Computed values

* intermetallic Mn$_3$Co$_5$Ni$_2$ (P4/mmm), Ir$_{\mathrm{Co}}$ defect (site 3 of 3), doped with 20% iridium: HSE03 (remark: not the ground state) electronic density of states near the Fermi level (within about 0.4 eV) 0.414 states/eV per atom, electron spin polarization in an energy window around E$_F$ -22.08 %
* InGa3Se3S (Pm), sheet, 2 layers: HSE06+D3 electron effective mass m* 0.18 m_e
* LaNi$_2$SbC (Cmcm): r2SCAN incompressibility 106 GPa
* Al5Si (P-62m), (10-10) surface, 4.2 Å film: r2SCAN average nearest-neighbor distance 2.661 angstrom, film thickness (nucleus to nucleus) 2.781 angstrom, minimum nearest-neighbour distance 2.655 angstrom